Crystal  Case  Theory  Remark  Result
amorphous SiO2 with 4.1 OH per nm²  MoCl5 adsorbed on a full inhibitor layer of phenol (bound by phenol + OH* → C6H5O* + H2O; 4.1 per nm²), less one molecule per cell,, 1.45 nm² cell, gas at 10 Pa  transition-state theory on optB88-vdW//r²SCAN+rVV10  not checked against measurements; one patch of a glass that a learned potential made; the slab has a lower form; with estimated vibrations  log10(equilibrium coverage) of the molecularly adsorbed species at 400 °C, as a fraction of sites and with reactions neglected -7.0
bare Ru(0001) slab  tricarbonyl(trimethylenemethane)ruthenium adsorbed on a full inhibitor layer of CF3C2H4SH (bound by CF3C2H4SH → C3H4SF3* + ½ H2; 5.7 per nm²), in-plane cell area 1.57 nm², pressure of the gas 10 Pa  transition-state theory on optB88-vdW//r²SCAN+rVV10  not checked against measurements; with estimated vibrations  log10(equilibrium coverage) of the molecularly adsorbed species at 250 °C, as a fraction of sites and with reactions neglected -10.7